one Ag atom on a free-standing trigonal-prismatic (1H) WS2 monolayer missing two adjacent S atoms from its upper face, where it lands from above; r2SCAN+rVV10 (remark: this method missed its lab check); height above the mid-plane of the sheet: 2.10 Å